Simulation summary

When a (101̄4) slab of LuZrN₂ (R3̄m, no. 166) is calculated with r²SCAN (remark: on (10−14), O next to Lu, H to N), the DFT-r2SCAN energy of side-by-side H₂O dissociation products is -1.12 eV.
We ran r²SCAN on a (101̄) slab of TiNb₂C₂ (C2/c, no. 15) (remark: on (10−1), next to Nb and Ti) and found that its DFT-r2SCAN energy of side-by-side H₂O dissociation products is -2.96 eV.
We ran r²SCAN on the (001) surface of NiPdTe (P4/nmm) (remark: on (001), O next to Pd and Te, H to Pd) and found that its DFT-r2SCAN energy of side-by-side H₂O dissociation products is 1.43 eV.
We ran r²SCAN on the (010) surface of CrMnB3 (Cmcm) (remark: on (010), next to Mn) and found that its DFT-r2SCAN energy of side-by-side H₂O dissociation products is -0.73 eV.